DFT results

formula; symmetry; system; method; mean outward displacement of first-shell atoms from the defect site [angstrom]; largest atomic shift in the host crystal [angstrom]
BaCu₂Al₃; P6/mmm; point defect Cu_{Al}×, 36-atom cell; r2SCAN; -0.025; 0.046
SrCaCu₂P₂; P-3m1; point defect Ca_{Cu}×, 24-atom cell; r2SCAN; 0.120; 0.307
V₉W₄; R-3m; point defect Vac_{V}× (6-fold site), 52-atom cell; r2SCAN; -0.205; 0.233
MgPt2In; I4/mmm; neutral Mg vacancy, 32-atom cell; r2SCAN; -0.029; 0.163
ordered Mg₂In₂.₅Ga₀.₅; P-1; point defect V_{In}× (next to 1 Ga, 4 In and 7 Mg), 30-atom cell; r2SCAN; -0.066; 0.244
SrCa₅Zn₆; C2/m; point defect V_{Zn}× (next to 7 Ca, 1 Sr and 6 Zn), 36-atom cell; r2SCAN; 0.035; 0.091
Nb₆RuAu; Pm-3; point defect V_{Nb}×, 32-atom cell; r2SCAN; -0.023; 0.160
Mn₃Pd₁₂Sb; P4/mmm; point defect V_{Pd}× (site 4 of 5), 32-atom cell; PBEsol; -0.040; 0.090